{"compound": "ordered Sn0.125Si0.375Ge0.5", "space_group": "P-43m", "method": "r2SCAN meta-GGA", "volume per atom [Å^3/atom]": 23.0}
{"compound": "ScGeS", "space_group": "P4/nmm", "method": "DFT (PBEsol)", "ρλ product along [001] [10⁻¹⁶ Ω m²]": 81.51}
{"compound": "AlLuB2O6", "space_group": "R-3", "method": "OFR2", "theoretical smallest direct gap [eV]": 5.911}
{"compound": "ordered Ta0.8Nb0.2N", "space_group": "P-6m2", "method": "r2SCAN meta-GGA", "volume per atom [Å^3/atom]": 10.8}
{"compound": "CuMoFr2I6", "space_group": "Fm-3m", "method": "DFT (PBEsol)", "remark": "not the ground state; without LO-TO splitting", "maximum zone-center phonon frequency (no LO-TO splitting) [cm⁻¹]": 168}
{"compound": "GaZnTi2", "space_group": "I4/mmm", "method": "HSE06 hybrid DFT", "lowest optical-branch frequency at the BZ center (negative for an imaginary mode) [cm⁻¹]": 177.3}
{"compound": "AlWNb", "space_group": "Imma", "method": "r²SCAN+rVV10", "remark": "doubtful: it includes the strain energy of another functional's geometry", "formation enthalpy [eV atom⁻¹]": -0.13}
{"compound": "AuScLaSi2", "space_group": "I-4m2", "method": "DFT (PBEsol)", "remark": "without LO-TO splitting", "maximum zone-center phonon frequency (no LO-TO splitting) [cm⁻¹]": 403}
{"compound": "MoTa", "space_group": "Fd-3m", "method": "r2SCAN meta-GGA", "electrical resistivity at 300 K [μΩ·cm]": 7.3}
{"compound": "hexagonal chromium disilicide", "method": "MACE-MPA-0 (machine-learned potential)", "lowest optical-branch frequency at the BZ center (negative for an imaginary mode) [cm⁻¹]": 207.1}
{"compound": "InSc2N", "space_group": "P63/mmc", "system": "lattice fixed to that of Y2InN", "method": "r2SCAN meta-GGA", "mean nearest-neighbor separation [Å]": 2.624, "average of the 3 shortest interatomic distances from the Sc site [Å]": 2.361}
{"compound": "ZrScSi4", "space_group": "F-43m", "method": "HSE06 hybrid DFT", "lowest optical-branch frequency at the BZ center (negative for an imaginary mode) [cm⁻¹]": 116.7}
{"compound": "Mo2WTiSi8", "space_group": "P4/mmm", "method": "MS0", "electronic density of states near the Fermi level (within about 0.4 eV) [states/eV per atom]": 0.218}
{"compound": "Sn2AuBaGe", "space_group": "I4mm", "method": "SevenNet-l3i5 (machine-learned potential)", "compression modulus [GPa]": 50}
{"compound": "ScYCS", "space_group": "R3m", "method": "r2SCAN meta-GGA", "remark": "doubtful: the gap is so narrow that the bands may be crossed or inverted", "theoretical smallest direct gap [eV]": 0.540}
{"compound": "Ga2AlCo2", "space_group": "P-3m1", "method": "PET-OMat-S (machine-learned potential)", "elastic modulus C44 [GPa]": 56.88, "polycrystalline Poisson's ratio ν (Hill average)": 0.284, "polycrystalline longitudinal elastic wave velocity v_l [km/s]": 5.680, "speed of sound (shear waves, polycrystal) [km/s]": 3.118, "elastic Debye temperature θ_D [K]": 431.9}